At the r2SCAN+D4 level, Zr5Te6 in Pm shows a density of 7.03 g/cm³, an energy above competing phases of 45 meV/atom and a states at Fermi level of 0.42 per eV per atom.